Computed values

Formula  Space group  Case  Method  Electron effective mass [m_e]
CuLu₃O₆  P1̄  +1.5% uniaxial strain along [010]  DFT (PBEsol)  1.83